Calculations on hexagonal La4MnOS6 [P6_3mc] with DFT-r2SCAN yield a F_vib including zero-point energy at 50 K of 33 meV per atom, a F_vib including zero-point energy at 100 K of 29 meV per atom, a F_vib including zero-point energy at 200 K of 9 meV per atom, a F_vib including zero-point energy at 298 K of -20 meV per atom, a F_vib including zero-point energy at 600 K of -154 meV per atom and a F_vib including zero-point energy at 1000 K of -391 meV per atom.